Calculated properties

r2SCAN predicts that cubic HfPdAgAl in F-43m, cubic (under an applied pressure of 5 GPa) has a V/N of 16.4 A^3/atom.

PBEsol predicts that tetragonal CdCN2 in I-42d, tetragonal ((100) in-plane biaxial strain of -0.75%) has a lowest Γ-point phonon frequency excluding acoustic modes (imaginary reported as negative) of 28.53 cm^-1.

HSE06 gives SrMg2As2 in I4/mmm a V/N of 24.3 A^3/atom.

r2SCAN gives LaRuGe2 in R-3m a lowest Γ-point phonon frequency excluding acoustic modes (imaginary reported as negative) of 116.6 cm^-1.

r2SCAN gives trigonal Si2GeSn in P3m1, trigonal a lattice parameter a of 4.078 angstrom, a lattice constant c of 13.44 angstrom, a density of 4.246 g/cm3 and a mean nearest-neighbor separation of 2.433 angstrom.

PBEsol predicts that GaAl2PAs2 in I-4m2 (+1.2% biaxial strain in the (001) plane) has a lattice parameter a of 4.013 angstrom, a lattice constant c of 16.57 angstrom, a density of 3.791 g/cm3, a mean nearest-neighbor separation of 2.426 angstrom, a shortest As–neighbor distance in the first coordination shell of 2.453 angstrom and a largest As–ligand distance in the first coordination shell of 2.456 angstrom.

BEEF-vdW gives D019 WCo3 in P63/mmc, hexagonal ((10-10) in-plane biaxial strain of -1.5%) (remark: doubtful) a strain energy per atom of 9.341 meV/atom and a half-trace of the in-plane stress tensor (compression negative) of -8.466 GPa.

rVV10 predicts that Cu2Se in C2/m (remark: without LO-TO splitting) has a highest-frequency Γ mode without LO–TO splitting of 218 cm^-1.

r2SCAN+SOC predicts that orthorhombic Ti2GeSi3 in Pmm2, orthorhombic has a formation energy of -0.31 eV atom⁻¹.

BLYP gives HfAg2 in P4/nmm a lowest Γ-point phonon frequency excluding acoustic modes (imaginary reported as negative) of 55.66 cm^-1.

SCAN predicts that orthorhombic Pb3Ge5 in Amm2, orthorhombic ((010) in-plane biaxial strain of +1.5%) has an average DOS within approximately ±0.2 eV of the Fermi level of 0.209 states/eV per atom.

AM05 predicts that RbNaTa2O6 in Fm-3m has a calculated smallest valence-to-conduction band gap at the same k-point of 2.181 eV.